Calculated properties

At the HSE06@PBE level, CaZnO2 (space group P-6m2, No. 187) shows a calculated energy band gap of 2.25 eV.
According to r²SCANh, ZnTe (space group P63mc) (+0.5% uniaxial strain along [0001]) has a calculated energy band gap of 2.50 eV. Experimentally, unstrained ZnTe (cubic, F-43m) has a band gap of 2.26 eV (300 K).
According to DFT (r2SCAN), CoPt3Si4 (space group Pm) (+3% shear strain between [010] and [001]) has a calculated energy band gap of 0.00 eV.
At the HSE06@PBE level, InAlN2 (space group P3m1, No. 156) shows a calculated energy band gap of 1.24 eV. In experiments on Al0.5In0.5N (alloy, wurtzite, P63mc), the optical gap is 2.56 eV (film, sputtered on sapphire, degenerate n-type 10^20-10^21 cm-3, Burstein-Moss shifted).
At the DFT (PBE) level, Mg2SSe (space group P3m1) shows a calculated energy band gap of 2.66 eV.
At the DFT (PBEsol) level, LaAlO3 (space group R-3, No. 148) (4.5 GPa) shows a calculated energy band gap of 4.11 eV. In experiments on LaAlO3 (amorphous) at ambient pressure, the band gap is 5.6 eV.
At the DFT (PBEsol) level, a two-dimensional crystal of WMoO6 (biaxial strain ε∥ = -1.6%) (remark: doubtful: the gap is so narrow that the bands may be crossed or inverted) shows a calculated energy band gap of 0.02 eV.
According to DFT (PBEsol), HfGeW2O10 (space group Pmm2, No. 25) (-1% biaxial strain parallel to (001)) (remark: doubtful: the gap is so narrow that the bands may be crossed or inverted) has a calculated energy band gap of 0.04 eV.
At the DFT (LDA) level, HfSSe (space group P3m1, No. 156) (1 GPa) shows a calculated energy band gap of 0.33 eV.
At the HSE06+D3(BJ) level, GeSi5N8 (space group Pm) (-1% biaxial strain in the (010) plane) shows a calculated energy band gap of 5.54 eV.
According to revPBE+D3(BJ), PbMgSSe (space group P3m1, No. 156) has a calculated energy band gap of 0.41 eV.
At the DFT (LDA) level, Zn3As2 (space group Pn-3m, No. 224) (in the Zn3P2 lattice) shows a calculated energy band gap of 0.00 eV. As measured, unstrained Zn3As2 (tetragonal) has a band gap of 0.93 eV (300 K).
At the PBE0@PBE level, BaAl2SnO6 (space group I-42m, No. 121) shows a calculated energy band gap of 3.05 eV.
At the rev-vdW-DF2 level, Ta2O5 (space group Pmmn, No. 59) shows a calculated energy band gap of 2.22 eV. Experimentally, Ta2O5 (phase not stated) has a band gap of 4.1 eV (approximate value).
According to DFT (PBEsol), Co3Al2GeO8 (space group Imm2, No. 44) (-2.25% uniaxial deformation along [100]) has a calculated energy band gap of 0.00 eV.
According to DFT (PBEsol), Cd3Te3O10 (space group P2_1, No. 4) has a calculated energy band gap of 2.07 eV.